HSE06 on r2SCAN geometries (VASP) predicts that Tl substituting for Si at the (0001) stacking fault, (4,1) in Zhdanov notation, in silicon carbide [#186] (4H polytype, Zhdanov numbers counted towards the Si face, charge -1) (remark: not checked against measurements; uncertain by about 0.005 eV from the potential step across the fault) has a segregation energy (on the site nearest the fault plane, negative if bound, from the bulk's hexagonal site, from the side of the polar fault on which the guest's energy is lower) of 0.013 eV and a segregation energy (on the lowest site near the fault, negative if bound, from the bulk's hexagonal site, from the side of the polar fault on which the guest's energy is lower) of -0.075 eV. r²SCAN predicts that N_Sb at the (111) intrinsic stacking fault in gallium antimonide [#216] (charge 0) (remark: not checked against measurements) has a segregation energy (on the site nearest the fault plane, negative if bound) of 0.032 eV, a segregation energy (on the lowest site near the fault, negative if bound) of 0.003 eV and a change in the fault energy per 1% of sites (estimated for a dilute random solution) of -1.1 mJ/m². HSE06 on r2SCAN geometries gives N replacing O at the I1 fault, (0001) plane, in zinc oxide [#186] (charge -1) (remark: not checked against measurements) a segregation energy (on the site nearest the fault plane, negative if bound, from the side of the polar fault on which the guest's energy is lower) of -0.012 eV. RPBE on r2SCAN geometries gives interstitial He at the coherent twin boundary on (112) in Nb [Im-3m] (after sliding sideways from the ideal structure) (remark: not checked against measurements; may not be converged with the cell's size) a segregation energy (on the lowest site in the fault, negative if bound) of 0.052 eV and a segregation energy (on the lowest site near the fault, negative if bound) of 0.064 eV. RPBE on r2SCAN geometries gives Ge substituting for Ni at the (112) antiphase boundary in nickel monoaluminide [#221] (with a shift of 1/2[11-1]) (remark: not checked against measurements; may be too low, as whole planes slid) a segregation energy (on the site nearest the fault plane, negative if bound) of -0.970 eV. RPBE on rescaled rev-vdW-DF2 geometries predicts that Cu in place of one Si atom 0.4 Å below the Sc-terminated ScSi(010) surface (axes c < a < b) (remark: the same calculation in rev-vdW-DF2 missed its lab check on pure metals; reference state: run without spin, though it may be magnetic) has a segregation energy (from the like site 5.4 Å deep, negative if this site is favored) of -0.18 eV. RPBE on rescaled rev-vdW-DF2 geometries predicts that Al in place of one Ni atom 0.7 Å below the Ni-terminated δ-Ni2Si(100) surface (axes b < a < c, Al relaxes off the site) (remark: the same calculation in rev-vdW-DF2 missed its lab check on pure metals; reference state: a host atom moved far off its site) has a segregation energy (from the like site 3.8 Å deep, negative if this site is favored) of -0.54 eV. BEEF-vdW on rescaled rev-vdW-DF2 geometries gives one tin atom incorporated on the silicon sublattice in the outermost plane of the silicon-terminated (011) face of IrSi (axes b < a < c) (remark: the same calculation in rev-vdW-DF2 missed its lab check on pure metals; reference state: a whole plane shifted sideways, so it may depend on the slab's size) a segregation energy (from the like site 4.5 Å deep, negative if this site is favored) of -1.48 eV. r2SCAN (VASP) gives Ca_Al at the (111) intrinsic stacking fault in aluminum [#225] (remark: not checked against measurements) a segregation energy (on the site nearest the fault plane, negative if bound) of -0.255 eV. r²SCAN gives Sn substituting for Si at the (110) stacking fault in molybdenum disilicide [#139] (with a shift of 1/4[1-11]) (remark: not checked against measurements) a segregation energy (on the site nearest the fault plane, negative if bound) of 0.158 eV and a segregation energy (on the lowest site near the fault, negative if bound) of -0.013 eV. PBEsol on r2SCAN geometries gives Ti_Cu at the (111) intrinsic stacking fault in copper [#225] (remark: not checked against measurements) a segregation energy (on the site nearest the fault plane, negative if bound) of 0.002 eV and a segregation energy (on the lowest site near the fault, negative if bound) of -0.020 eV. HSE06 on r2SCAN geometries (VASP) predicts that Sc_In at the (111) intrinsic stacking fault in indium arsenide [#216] (charge 0) (remark: not checked against measurements) has a segregation energy (on the site nearest the fault plane, negative if bound) of -0.064 eV. PBEsol on r2SCAN geometries gives Mn on Cd's site at the I2 stacking fault on (0001) in CdSe [P63mc] (charge 0) (remark: not checked against measurements) a segregation energy (on the site nearest the fault plane, negative if bound) of 0.004 eV and a segregation energy (on the lowest site near the fault, negative if bound) of 0.002 eV. RPBE on r2SCAN geometries gives Sn replacing Ru at the I2 fault, (0001) plane, in ruthenium [#194] (remark: not checked against measurements; the reference site may not be converged) a segregation energy (on the site nearest the fault plane, negative if bound) of -0.768 eV. RPBE on r2SCAN geometries gives the Si monovacancy at the (110) SF in tungsten disilicide [#139] (with a shift of 1/4[1-11]) (remark: not checked against measurements) a segregation energy (on the site nearest the fault plane, negative if bound) of -0.707 eV. HSE06 on r2SCAN geometries (VASP) gives P on As's site at the coherent twin boundary on (111) in BAs [F-43m] (a rotation twin, charge 0) (remark: not checked against measurements) a segregation energy (on the site nearest the fault plane, negative if bound) of 0.035 eV and a segregation energy (on the lowest site near the fault, negative if bound) of -0.001 eV. PBEsol on rescaled r2SCAN geometries (VASP) predicts that Nb substituting for Al at the (111) coherent twin boundary in scandium trialuminide [#221] (a mirror twin) (remark: not checked against measurements; the reference site may not be converged) has a segregation energy (on the site nearest the fault plane, negative if bound) of -0.033 eV and a segregation energy (on the lowest site near the fault, negative if bound) of -0.063 eV. BEEF-vdW on rescaled rev-vdW-DF2 geometries predicts that Sb in place of one Ni atom 0.5 Å below the Ni/Si-terminated NiSi(111) surface (axes b < a < c) (remark: the same calculation in rev-vdW-DF2 missed its lab check on pure metals; a host atom moved far off its site; metastable, as the impurity lies lower away from the site; reference state: metastable, as a structure with a displaced host atom lies over 1 eV lower) has a segregation energy (from the like site 4.0 Å deep, negative if this site is favored) of -3.33 eV. PBEsol on r2SCAN geometries predicts that Be replacing Ga at the I2 fault, (0001) plane, in gallium nitride [#186] (charge -1) (remark: not checked against measurements) has a segregation energy (on the site nearest the fault plane, negative if bound, from the side of the polar fault on which the guest's energy is lower) of 0.089 eV and a segregation energy (on the lowest site near the fault, negative if bound, from the side of the polar fault on which the guest's energy is lower) of 0.014 eV. r2SCAN (VASP) gives Sb on Si's site at the intrinsic stacking fault on (111) in Si [Fd-3m] (charge 0, with its carrier, as in a heavily doped crystal) (remark: not checked against measurements; may be wrong, to judge by measurements) a segregation energy (on the site nearest the fault plane, negative if bound) of -0.069 eV. r²SCAN gives Se on Rh's site at the top of the slip by 1/6[11-2] on (111) in Rh [Fm-3m] (remark: not checked against measurements) a segregation energy (on the site nearest the fault plane, negative if bound) of -0.323 eV and a change in the fault energy per 1% of sites (estimated for a dilute random solution) of -20.1 mJ/m². PBEsol on r2SCAN geometries gives In substituting for Ir at the (111) coherent twin boundary in iridium [#225] (remark: not checked against measurements) a segregation energy (on the site nearest the fault plane, negative if bound) of -0.138 eV. PBEsol on r2SCAN geometries predicts that As substituting for Se at the (111) coherent twin boundary in zinc selenide [#216] (a rotation twin, charge -1) (remark: not checked against measurements) has a segregation energy (on the site nearest the fault plane, negative if bound, from the side of the polar fault on which the guest's energy is lower) of 0.018 eV and a segregation energy (on the lowest site near the fault, negative if bound, from the side of the polar fault on which the guest's energy is lower) of 0.006 eV. PBEsol on rescaled r2SCAN geometries (VASP) gives Zn on Al's site at the intrinsic stacking fault on (111) in AlSb [F-43m] (charge -1) (remark: not checked against measurements; uncertain by about 0.005 eV from the potential step across the fault) a segregation energy (on the site nearest the fault plane, negative if bound, from the side of the polar fault on which the guest's energy is lower) of 0.020 eV and a segregation energy (on the lowest site near the fault, negative if bound, from the side of the polar fault on which the guest's energy is lower) of 0.006 eV. r2SCAN (VASP) predicts that As_Ge at the (111) intrinsic stacking fault in germanium [#227] (charge 0, with its carrier, as in a heavily doped crystal) (remark: not checked against measurements) has a segregation energy (on the site nearest the fault plane, negative if bound) of -0.052 eV. RPBE on r2SCAN geometries predicts that Ge substituting for Mo at the (112) coherent twin boundary in molybdenum [#229] (remark: not checked against measurements) has a segregation energy (on the site nearest the fault plane, negative if bound) of -0.065 eV and a segregation energy (on the lowest site near the fault, negative if bound) of -0.218 eV. HSE06 on r2SCAN geometries (VASP) predicts that interstitial H at the (110) antiphase boundary in gallium phosphide [#216] (after sliding sideways from the ideal structure, charge +1) (remark: not checked against measurements) has a segregation energy (on the lowest site in the fault, negative if bound) of -0.719 eV. r²SCAN gives He in an interstitial site at the coherent twin boundary with (111) twin plane in boron nitride [#216] (a rotation twin, charge 0) (remark: not checked against measurements) a segregation energy (on the lowest site in the fault, negative if bound) of -0.749 eV. r2SCAN (VASP) gives Sn substituting for Ga at the (110) antiphase boundary in gallium arsenide [#216] (after sliding sideways from the ideal structure, charge +1) (remark: not checked against measurements) a segregation energy (on the site nearest the fault plane, negative if bound) of -0.271 eV. RPBE on rescaled rev-vdW-DF2 geometries predicts that Ge in place of one Co atom 3.0 Å below the Co/Si-terminated CoSi(100) surface (remark: the same calculation in rev-vdW-DF2 missed its lab check on pure metals; metastable, as a structure with a displaced host atom lies over 1 eV lower) has a segregation energy (from the like site 4.3 Å deep, negative if this site is favored) of -0.60 eV. r²SCAN gives W substituting for Al at the (110) antiphase boundary in rhodium aluminide [#221] (with a shift of 1/2[1-11], after sliding sideways from the ideal structure) (remark: not checked against measurements) a segregation energy (on the site nearest the fault plane, negative if bound) of -1.393 eV. r2SCAN+rVV10 on rescaled rev-vdW-DF2 geometries predicts that one N-for-Si substitution 3.1 Å deep in C54-type TiSi2(111) with Si termination (axes a < b < c, N relaxes off the site) (remark: the same calculation in rev-vdW-DF2 missed its lab check on pure metals; the clean surface is partly reconstructed; a host atom moved far off its site; reference state: metastable, as a structure with a displaced host atom lies lower) has a segregation energy (from the like site 4.4 Å deep, negative if this site is favored) of -0.23 eV.